{"compound": "anatase TiO2", "space_group": "I41/amd", "system": "interstitial Ar", "method": "r²SCAN with HSE06 band edges", "remark": "the carriers may be the host's own; a lower state may be missing", "minimum stable charge state [e]": 0.00}
{"compound": "C54-titanium disilicide", "system": "titanium-site vacancy (VTi)", "method": "DFT (PBEsol)", "remark": "not checked against measurements", "minimum principal component of the elastic dipole tensor (positive = expansive) [eV]": -5.4, "middle principal value of the elastic dipole tensor Pij (positive = expands the crystal) [eV]": -2.3, "highest principal component of the elastic dipole tensor, P_max (positive for expansion of the host) [eV]": -1.9}
{"compound": "amorphous InGaZnO4", "system": "O atom (bonded to 1 In, 1 Ga and 2 Zn; 3.84 Å from the defect) at an O vacancy (charge 0; the missing O was bonded to 2 Ga and 1 Zn; nearest metals In at 2.1 Å, Zn at 2.1 Å, Ga at 2.2 Å, Ga at 2.9 Å and In at 3.2 Å)", "method": "r2SCAN meta-GGA", "remark": "such values missed their lab check; a learned potential made the glass", "¹⁷O NMR quadrupolar coupling parameter C_Q [MHz]": 1.48, "electric-field-gradient (EFG) asymmetry η": 0.59}
{"compound": "CH substituting for Se in freestanding single-layer InSe", "method": "r²SCAN+rVV10", "remark": "a lower bound, as the guest's own compounds aren't counted; not checked against measurements", "neutral formation energy, In-rich, with C from graphite and H from H2 gas [eV]": 2.44, "neutral formation energy, Se-rich, with C from graphite and H from H2 gas [eV]": 3.64}
{"compound": "slab of Ge(111) whose top-layer atoms are each capped with one F", "system": "etch step (*Ge)3GeF + HF(g) → (*Ge)2GeF2 + *GeH (HF breaking the Ge-Ge back bond), 1.25 nm² cell", "method": "RPBE//r²SCAN+rVV10", "remark": "not checked against measurements; a structure isn't fully relaxed", "reactant adsorption energy (negative if bound) [eV]": 0.13, "reaction energy from separated reactants to product [eV]": 1.01}
{"compound": "m-zirconia", "system": "carbon–vacancy complex (CO–VO), charge -1, spin 1/2, on the O site with 4 Zr at a mean 2.21 Å and the O site with 3 Zr at a mean 2.09 Å, about C1 symmetry, nucleus: Zr with 5 O at 2.11 to 2.20 Å and 1 C at 2.12 Å, 4.15 Å from the atom with the most spin", "method": "HSE06 hybrid DFT", "remark": "hardly checked against measurements for such a metal; much of the isotropic part may be the PAW potential's error; the isotropic part is numerically unsure by about 3 MHz; the orbital term is left out, and may be large; the isotropic part lacks core polarization", "isotropic ⁹¹Zr HFCC [MHz]": -6.18}
{"compound": "ruthenium aluminide", "space_group": "Pm-3m, no. 221", "system": "aluminum-site silver (AgAl), rich limits set by the pure elements or spontaneous vacancies, ignoring other compounds", "method": "r2SCAN meta-GGA", "remark": "not checked against measurements", "E_sol(Ag), Ru-rich, μ_Ag = E_bulk(Ag) [eV]": 2.15, "E_sol(Ag), Al-rich, μ_Ag = E_bulk(Ag) [eV]": 3.57}
{"compound": "pristine W(110)", "system": "reaction Mo(C6H6)2 → Mo(C6H6)* + C6H6* at a full inhibitor layer of acetic acid (bound by AcOH → C2H3O2* + ½ H2; 7.4 per nm²), less one molecule per cell,, 1.48 nm² cell, gas at 10 Pa", "method": "transition-state theory on rev-vdW-DF2//r²SCAN+rVV10", "remark": "not checked against measurements; a lower path may exist; a structure isn't fully relaxed; a surface atom is drawn up, over an unknown barrier; from a constrained structure, not a true saddle; the final products' energy is unknown; the inhibitors move aside, over an unknown barrier; with estimated vibrations", "log₁₀ of the net reaction rate per surface site (s⁻¹) at 150 °C, side reactions ignored": -100.1, "log₁₀ of the net reaction rate per surface site (s⁻¹) at 250 °C, side reactions ignored": -81.2, "log₁₀ of the net reaction rate per surface site (s⁻¹) at 350 °C, side reactions ignored": -68.4}